With r²SCAN ΔSCF on r²SCAN+rVV10 geometries, we obtain for an O atom (in C6H5CoO; bonded to C, and to 3 Ti of the surface) of the adsorbed product of the step CoCp(CO)2 → Co(C5H5)(CO)* + CO* on bare Ti(0001) (coverage 0.84 per nm²) (remark: not checked against measurements; the product may have lower forms) an E<sub>B</sub>(O 1s) plus adsorbate-free surface work function, minus E<sub>B</sub> of O bonded to C in gaseous CoCp(CO)2 of -2.32 eV, an initial-state part of the O 1s shift (relative to O bonded to C in gaseous CoCp(CO)2, after adding the adsorbate-free surface's work function) of 0.80 eV and a final-state (screening) part of the O 1s shift (relative to O bonded to C in gaseous CoCp(CO)2, after adding the adsorbate-free surface's work function) of -3.12 eV.